First-principles data

Within hybrid DFT (HSE06), LuWN3 (C2/c) is found to have a calculated smallest direct band-gap energy Eg,dir of 3.30 eV.
Within DFT (r2SCAN), NaLuO2 (R-3m) is found to have a crystal elongation from the Wulff construction of 1, a flatness of the minimum-surface-energy crystal shape of 1.14, an area fraction of the dominant facet family in the Wulff shape of 84.8 %, a weighted surface energy of the Wulff shape of 0.90 J/m² and a degree of sphericity of the equilibrium crystal habit of 0.84.
Within DFT (r2SCAN), the Li4Ag4In(112) surface (I4/mmm) is found to have a surface energy of 0.78 J/m².
Within the study of a defect (r2SCAN, against HSE06's band edges), hydrogen in an interstitial position (H_{i}) in Bi2O2(SO4) (C2/c) is found to have a defect formation energy at mid-gap under the most favorable growth conditions of 0.64 eV.
Within RPBE, the (010) surface of TlBi (P21/m) is found to have a surface energy of 0.09 J/m².
Within hybrid DFT (HSE06), CuAlTeSe (I2_12_12_1) is found to have an enthalpy of formation of -0.64 eV per atom.
Within the study of adsorption in HSE06+D4 (starting from r2SCAN's structures), the Cu2ZnSiTeSe3(010) surface (Cm) is found to have an oxygen adsorption energy E_ads at the HSE06-D4 level of 0.63 eV, a sulfur adsorption energy E_ads at the HSE06-D4 level of -0.18 eV and an E_ads(O) − E_ads(S) (HSE06+D4) of 0.81 eV.
CoTiO3 (R-3) (temperature: 300) was studied in Boltzmann equation in r2SCAN, where its mean relative phonon linewidth at room temperature (BTE, r2SCAN) equals 2.40 % and its ratio of coherence conductivity κc to total lattice thermal conductivity κL at room temperature (BTE with the r2SCAN functional) equals 5.49 %.
Cd2Sn2Sb3As (C2) (start: HSE06) was studied in GW (G0W0@HSE06), where its calculated electronic band gap equals 0.12 eV.
Within r2SCAN+rVV10, the C6O3N6(10-12) surface (P6_3/m) is found to have a surface energy of 0.11 J/m².
TmGaS3 (Ama2) was studied in hybrid DFT (HSE06) (remark: 4f levels left out), where its calculated smallest direct band-gap energy Eg,dir equals 2.94 eV.
gamma-Ca2SiO4 (Pnma) was studied in r2SCAN+rVV10, where its modulus of elasticity in shear equals 53 GPa and its elastic modulus equals 136 GPa. In the lab, Ca2SiO4 (phase not stated) shows a Young's modulus of 140 GPa.
Within DFT (r2SCAN), the Ta6MnAl6(01-12) surface (R-3m) is found to have a surface energy of 2.21 J/m².
Na2PdS2 (Cmc21) was studied in hybrid DFT (HSE06), where its calculated smallest direct band-gap energy Eg,dir equals 2.61 eV and its bandgap calculated with spin–orbit coupling (SOC) equals 2.04 eV.
Within DFT (r2SCAN), Ca2AgSn2 (C2/m) is found to have a volume of 27.0 Å3/atom.
MgAl2GeN4 (I-42m) was studied in DD-RSH-CAM with spin-orbit coupling, where its calculated Eg^dir − Eg (DD-RSH-CAM) equals 0.00 eV.
Within DFT (r2SCAN), Ca3Au (Pnma) is found to have a K0 of 27 GPa.
Sr4BiZrV6O22 (P1) was studied in hybrid DFT (HSE06), where its calculated smallest direct band-gap energy Eg,dir equals 2.00 eV.
Within DFT (r2SCAN), HfVW (Imma) is found to have a modulus of elasticity in shear of 54 GPa and an elastic modulus of 148 GPa.
Within DFT (r2SCAN), KLaSi(CN2)4 (P21212) is found to have a K0 of 45 GPa.
The (210) surface of WMo2O6 (P42/mnm) was studied in r2SCAN+U+rVV10, where its surface energy equals 1.80 J/m².
the Zr5ZnSn3(11-20) surface (P6_3/mcm) was studied in DFT (r2SCAN), where its surface energy equals 1.67 J/m².
Within r2SCAN+U, the (100) surface of Ca3Ni4V(SO4)8 (C2/m) (remark: may be polar) is found to have a surface energy of 0.59 J/m².
Ag2Se (Pnma) was studied in TASK, where its calculated electronic band gap equals 0.26 eV. When Ag2Se (P212121) is measured, the band gap is 0.08 eV (293 K).